hexagonal GaAgY in P-6m2 by r²SCAN → average QTAIM atomic volume of Y 16.2 Å³, average QTAIM atomic volume of Ag 24.7 Å³, average QTAIM atomic volume of Ga 22.3 Å³
hexagonal CrTa3B8 in P6/mmm by r²SCAN → average QTAIM atomic volume of Ta 11.3 Å³, average QTAIM atomic volume of Cr 8.6 Å³, average QTAIM atomic volume of B 8.0 Å³
rhombohedral Zr3O in R32 by r²SCAN → average QTAIM atomic volume of Zr 20.5 Å³, average QTAIM atomic volume of O 10.3 Å³
orthorhombic Mg11La3 in Immm by r²SCAN → average QTAIM atomic volume of La 31.1 Å³, average QTAIM atomic volume of Mg 25.5 Å³
tetragonal Zn2AgY5 in I4/mcm by r²SCAN → average QTAIM atomic volume of Y 20.9 Å³, average QTAIM atomic volume of Ag 41.9 Å³, average QTAIM atomic volume of Zn 30.9 Å³
La3PtIn3Ge2 in P-62m by r²SCAN → average QTAIM atomic volume of La 23.6 Å³, average QTAIM atomic volume of Pt 26.6 Å³, average QTAIM atomic volume of In 23.5 Å³, average QTAIM atomic volume of Ge 28.3 Å³
Sr2ZnIn2 in C2/m by r²SCAN → average QTAIM atomic volume of Sr 22.4 Å³, average QTAIM atomic volume of Zn 26.3 Å³, average QTAIM atomic volume of In 40.4 Å³
Ba2CdBiSb in Cmc21 by r2SCAN+rVV10 → average QTAIM atomic volume of Ba 31.3 Å³, average QTAIM atomic volume of Cd 27.1 Å³, average QTAIM atomic volume of Bi 50.4 Å³, average QTAIM atomic volume of Sb 52.9 Å³
monoclinic IrNiV in Cm by r²SCAN → average QTAIM atomic volume of V 9.0 Å³, average QTAIM atomic volume of Ni 11.1 Å³, average QTAIM atomic volume of Ir 17.7 Å³
hexagonal V4GeC2P in P-6m2 by r²SCAN → average QTAIM atomic volume of V 8.6 Å³, average QTAIM atomic volume of Ge 18.6 Å³, average QTAIM atomic volume of C 10.9 Å³, average QTAIM atomic volume of P 16.3 Å³
monoclinic C10H10CuN4O6 in P21/c by r2SCAN+rVV10 → average QTAIM atomic volume of Cu 9.5 Å³, average QTAIM atomic volume of C 8.7 Å³, average QTAIM atomic volume of O 16.1 Å³, average QTAIM atomic volume of N 11.9 Å³, average QTAIM atomic volume of H 3.9 Å³
triclinic Ni3Na2O7 in P-1 by r2SCAN+U → average QTAIM atomic volume of Na 8.7 Å³, average QTAIM atomic volume of Ni 6.7 Å³, average QTAIM atomic volume of O 13.0 Å³
MgNi3Rh3P4 in P-6m2 by r²SCAN → average QTAIM atomic volume of Mg 5.5 Å³, average QTAIM atomic volume of Ni 11.3 Å³, average QTAIM atomic volume of Rh 14.1 Å³, average QTAIM atomic volume of P 14.7 Å³
monoclinic Au2Nb3Ta4 in C2/m by r²SCAN → average QTAIM atomic volume of Ta 17.1 Å³, average QTAIM atomic volume of Nb 16.0 Å³, average QTAIM atomic volume of Au 22.0 Å³
hexagonal Zn3AuRh2Zr3 in P-62m by r²SCAN → average QTAIM atomic volume of Zr 14.2 Å³, average QTAIM atomic volume of Rh 22.2 Å³, average QTAIM atomic volume of Au 22.8 Å³, average QTAIM atomic volume of Zn 14.9 Å³
rock-salt TmAs in Fm-3m by r²SCAN → average QTAIM atomic volume of Tm 15.4 Å³, average QTAIM atomic volume of As 31.3 Å³
monoclinic CoLa2CaO6 in P21/c by r2SCAN+U → average QTAIM atomic volume of Ca 10.3 Å³, average QTAIM atomic volume of La 18.1 Å³, average QTAIM atomic volume of Co 6.7 Å³, average QTAIM atomic volume of O 12.6 Å³
monoclinic Sn5TeSe4 in C2/m by r2SCAN+rVV10 → average QTAIM atomic volume of Sn 24.0 Å³, average QTAIM atomic volume of Te 36.1 Å³, average QTAIM atomic volume of Se 30.3 Å³
CrRhO4 in P21/c by r2SCAN+U → average QTAIM atomic volume of Cr 6.9 Å³, average QTAIM atomic volume of Rh 10.6 Å³, average QTAIM atomic volume of O 10.6 Å³
tetragonal Sr2H4F13P in P4122 by r²SCAN → average QTAIM atomic volume of Sr 16.1 Å³, average QTAIM atomic volume of P 2.1 Å³, average QTAIM atomic volume of H 0.9 Å³, average QTAIM atomic volume of F 15.4 Å³
Ti2VFe5B2 in P4/mbm by r²SCAN → average QTAIM atomic volume of Ti 8.9 Å³, average QTAIM atomic volume of V 9.5 Å³, average QTAIM atomic volume of Fe 12.0 Å³, average QTAIM atomic volume of B 8.1 Å³
rhombohedral Zr2PSe2 in R-3m by r2SCAN+rVV10 → average QTAIM atomic volume of Zr 13.4 Å³, average QTAIM atomic volume of P 23.8 Å³, average QTAIM atomic volume of Se 30.7 Å³
orthorhombic AlCuTa in Amm2 by r²SCAN → average QTAIM atomic volume of Ta 17.2 Å³, average QTAIM atomic volume of Cu 15.5 Å³, average QTAIM atomic volume of Al 10.1 Å³
monoclinic TiCr2Li3Se6 in C2/m by r²SCAN → average QTAIM atomic volume of Li 3.8 Å³, average QTAIM atomic volume of Cr 10.7 Å³, average QTAIM atomic volume of Ti 10.5 Å³, average QTAIM atomic volume of Se 30.4 Å³
monoclinic VO5I in Cc by r2SCAN+rVV10 → average QTAIM atomic volume of V 6.7 Å³, average QTAIM atomic volume of I 14.2 Å³, average QTAIM atomic volume of O 14.8 Å³
V2Rh9Pt in P4/mmm by r²SCAN → average QTAIM atomic volume of V 9.0 Å³, average QTAIM atomic volume of Rh 14.4 Å³, average QTAIM atomic volume of Pt 16.0 Å³
tetragonal Zn4Pd3MgSr2 in P-4m2 by r²SCAN → average QTAIM atomic volume of Sr 19.0 Å³, average QTAIM atomic volume of Mg 8.0 Å³, average QTAIM atomic volume of Pd 26.3 Å³, average QTAIM atomic volume of Zn 19.8 Å³
tetragonal InPd2Mg in P4/mmm by r²SCAN → average QTAIM atomic volume of Mg 5.6 Å³, average QTAIM atomic volume of Pd 22.3 Å³, average QTAIM atomic volume of In 16.4 Å³
12R-Mn3CeBa4O12 by r2SCAN+U → average QTAIM atomic volume of Ba 22.7 Å³, average QTAIM atomic volume of Ce 14.7 Å³, average QTAIM atomic volume of Mn 6.6 Å³, average QTAIM atomic volume of O 13.0 Å³
Tm5Si2Sb2 in Cmce by r²SCAN → average QTAIM atomic volume of Tm 17.0 Å³, average QTAIM atomic volume of Si 29.2 Å³, average QTAIM atomic volume of Sb 39.3 Å³
tetragonal PtRhNi2 in I-4m2 by r²SCAN → average QTAIM atomic volume of Ni 10.3 Å³, average QTAIM atomic volume of Rh 14.1 Å³, average QTAIM atomic volume of Pt 16.5 Å³
cubic PuBa6O8 in Fm-3m by r2SCAN+U → average QTAIM atomic volume of Ba 25.8 Å³, average QTAIM atomic volume of Pu 16.4 Å³, average QTAIM atomic volume of O 17.9 Å³